DFT results

AuMgPtZn in I4̄m2
functional: r2SCAN meta-GGA
unscreened plasma energy of free electrons: 7.46 eV
least unscreened plasma energy over polarisations: 6.75 eV
plasmonic quality −ε1/ε2 at 633 nm: 0.92
sunlight absorbed by an opaque piece: 28 %
daylight through a 10 nm film: 35 %
width of hyperbolic range: 0.00 eV

Ba₂NpO₆Rb₃ in C2/m
functional: HSE06 hybrid DFT
calculated band gap: 2.92 eV